rutile TiO2–ZrO2 with (100) superlattice ordering, P2 structure, 3/3 cation layers per period, no external stress, axes as in undistorted rutile
functional: DFT-LDA
remark: the same calculation in PBEsol on the r2SCAN+rVV10 structure missed its lab check
optical relative permittivity parallel to a: 5.87
bb component of the electronic dielectric tensor: 5.99
high-frequency dielectric constant along c: 6.33

anatase TiO2 supercell of 16 formula units with 1 Sc and 1 V substituting for Ti, energetically preferred among sampled configurations, mechanically free, P1 structure, axes a ≤ b of the anatase parent cell
functional: PBEsol on r2SCAN+rVV10 geometries
remark: this method missed its lab check
optical relative permittivity parallel to a: 6.74
bb component of the electronic dielectric tensor: 6.58
high-frequency dielectric constant along c: 6.23

MgO in the rock-salt structure with Be occupying 4 of the 16 Mg sites in the cell, (111)-oriented film, +1% biaxial epitaxial strain, one SQS supercell, P1 symmetry, apc ≤ bpc ≤ cpc
functional: DFT (PBEsol)
remark: the same calculation in PBEsol on the r2SCAN+rVV10 structure missed its lab check; for one orientation of the dopants
optical relative permittivity parallel to a: 3.19
bb component of the electronic dielectric tensor: 3.20
high-frequency dielectric constant along c: 3.19

BaZrO3 crystallized in a perovskite lattice, (111)-oriented film under 0% biaxial strain, space group C2/m, pseudocubic setting with a ≤ b ≤ c
functional: PBEsol on r2SCAN+rVV10 geometries
remark: this method missed its lab check; its symmetry isn't settled
optical relative permittivity parallel to a: 4.93
bb component of the electronic dielectric tensor: 4.93
high-frequency dielectric constant along c: 4.94

rutile TiO2–ZrO2 with (001) superlattice ordering, 3 and 1 cation planes in turn, stress-free, space group Imma, the ideal rutile cell's axes a ≤ b
functional: PBEsol on r2SCAN+rVV10 geometries
remark: this method missed its lab check
optical relative permittivity parallel to a: 6.34
bb component of the electronic dielectric tensor: 6.34
high-frequency dielectric constant along c: 7.46

RP Sr5Ti4O13, (001) film clamped to the lattice of SrMoO3, space group Cmc21, the ideal Ruddlesden-Popper cell's axes a ≤ b
functional: PBEsol on r2SCAN+rVV10 geometries
remark: this method missed its lab check
optical relative permittivity parallel to a: 5.55
bb component of the electronic dielectric tensor: 5.55
high-frequency dielectric constant along c: 5.60

a (001) superlattice of perovskite SrTiO3 and BaTiO3, 3 and 1 cation planes in turn, stress-free, space group Pc, pseudocubic axes a ≤ b
functional: DFT-LDA
remark: the same calculation in PBEsol on the r2SCAN+rVV10 structure missed its lab check; its symmetry isn't settled
optical relative permittivity parallel to a: 6.31
bb component of the electronic dielectric tensor: 6.31
high-frequency dielectric constant along c: 6.36

anatase (TiO2)_8 containing 1 substitutional Sn at Ti positions, P-42m, stress-free, parent anatase axes with a ≤ b
functional: PBEsol on r2SCAN+rVV10 geometries
remark: this method missed its lab check
optical relative permittivity parallel to a: 6.39
bb component of the electronic dielectric tensor: 6.39
high-frequency dielectric constant along c: 5.95

rutile-phase TiO2, (110) film at +2% biaxial strain, space group Ima2, the ideal rutile cell's axes a ≤ b
functional: PBEsol on r2SCAN+rVV10 geometries
remark: this method missed its lab check
optical relative permittivity parallel to a: 7.06
bb component of the electronic dielectric tensor: 7.06
high-frequency dielectric constant along c: 8.56

(Al, Cl) co-doped anatase TiO2 (1 Al_Ti + 1 Cl_O in 16 f.u.), energetically preferred among sampled configurations, mechanically free, P1 structure, axes a ≤ b of the anatase parent cell
functional: DFT (PBEsol)
remark: the same calculation in PBEsol on the r2SCAN+rVV10 structure missed its lab check
optical relative permittivity parallel to a: 6.63
bb component of the electronic dielectric tensor: 6.48
high-frequency dielectric constant along c: 6.08

rutile-phase TiO2 containing 1 Ga and 1 V in place of Ti atoms per 8 formula units, lowest in energy of the arrangements tried, relaxed to σij = 0, P1 space group, indexed on the ideal rutile cell with a ≤ b
functional: DFT-LDA
remark: the same calculation in PBEsol on the r2SCAN+rVV10 structure missed its lab check
optical relative permittivity parallel to a: 6.80
bb component of the electronic dielectric tensor: 6.92
high-frequency dielectric constant along c: 8.00

MgO in the rock-salt structure with Be occupying 1 of the 16 Mg sites in the cell, (111) film clamped to the lattice of VN, space group Cm, pseudocubic axes a ≤ b ≤ c
functional: DFT (PBEsol)
remark: the same calculation in PBEsol on the r2SCAN+rVV10 structure missed its lab check
optical relative permittivity parallel to a: 3.16
bb component of the electronic dielectric tensor: 3.16
high-frequency dielectric constant along c: 3.16

rutile-phase TiO2 containing 1 Al and 1 Ta in place of Ti atoms per 8 formula units, lowest-energy config. found, fully strained (101) epi film on SnO2, SG P1, ideal rutile a, b, c axes
functional: DFT-LDA
remark: the same calculation in PBEsol on the r2SCAN+rVV10 structure missed its lab check; for one orientation of the dopants
optical relative permittivity parallel to a: 5.91
bb component of the electronic dielectric tensor: 5.87
high-frequency dielectric constant along c: 7.32

perovskite SrTiO3 with 1 Sc and 1 Ta both substituting for Ti per 8 formula units, lowest-energy configuration found, zero stress, space group Cm, pseudocubic axes with a ≤ b ≤ c
functional: DFT-LDA
remark: the same calculation in PBEsol on the r2SCAN+rVV10 structure missed its lab check; functionals give different space groups
optical relative permittivity parallel to a: 5.73
bb component of the electronic dielectric tensor: 5.87
high-frequency dielectric constant along c: 5.87

perovskite-phase SrTiO3 with 1 yttrium substituted for titanium and 1 hydrogen interstitial for every 4 formula units, lowest-energy config. found, stress = 0, SG P1, pseudocubic a ≤ b ≤ c
functional: PBEsol on r2SCAN+rVV10 geometries
remark: this method missed its lab check
optical relative permittivity parallel to a: 5.33
bb component of the electronic dielectric tensor: 4.89
high-frequency dielectric constant along c: 4.89

rutile-phase SnO2, stress-free, space group P42/mnm, the ideal rutile cell's axes a ≤ b
functional: r2SCAN+rVV10
remark: not checked against measurements; from finite fields, so perhaps 2-3% low
optical relative permittivity parallel to a: 3.21
bb component of the electronic dielectric tensor: 3.21
high-frequency dielectric constant along c: 3.59